Task: estimate the transition-state theory on r2SCAN+rVV10 result for the etch step H2O2(g) → H2O (near the surface, with no covalent bond to it) + O (on its neighbour Si and a further Si), with the surface's Si-Si parted (the first reaction of H2O2 near the Si-Si back bond of (*Ge)(*Si)(*SiH)SiH; Ge in place of one of the site's Si neighbours) on Si(100) 2×1 with both atoms of every dimer bearing one H (1.18 nm^2 surface supercell) (remark: this method missed its lab check on barriers; another bond may react more easily).
Answer: lg(r/s⁻¹) per free surface site at 25 °C, starting from the gas at a pressure of 1 Torr -5.7, lg(r/s⁻¹) per free surface site at 250 °C, starting from the gas at a pressure of 1 Torr -2.3, lg(r/s⁻¹) per free surface site at 600 °C, starting from the gas at a pressure of 1 Torr -0.2, log10 of the unimolecular rate constant in s⁻¹ at 25 °C, adsorbed state to transition state 0.1, log10 of the unimolecular rate constant in s⁻¹ at 250 °C, adsorbed state to transition state 5.1 and log10 of the unimolecular rate constant in s⁻¹ at 600 °C, adsorbed state to transition state 7.8

Task: estimate the transition-state theory on HSE06-D3(BJ)//r2SCAN+rVV10 result for the ligand transfer F* + SiCl4 → Cl* + SiFCl3, which hands Cl to a top Si atom (originally bonded to 3 O and 1 F) on amorphous SiO2 with 4.1 F/nm² (1.45 nm^2 surface supercell) (remark: r2SCAN+rVV10 missed its lab check on barriers; one patch of a glass that a learned potential made).
Answer: lg(r/s⁻¹) per free surface site at 150 °C, starting from the gas at a pressure of 1 Torr -18.4, lg(r/s⁻¹) per free surface site at 250 °C, starting from the gas at a pressure of 1 Torr -14.7, lg(r/s⁻¹) per free surface site at 350 °C, starting from the gas at a pressure of 1 Torr -12.1, log10 of the unimolecular rate constant in s⁻¹ at 150 °C, adsorbed state to transition state -14.5, log10 of the unimolecular rate constant in s⁻¹ at 250 °C, adsorbed state to transition state -9.4 and log10 of the unimolecular rate constant in s⁻¹ at 350 °C, adsorbed state to transition state -6.0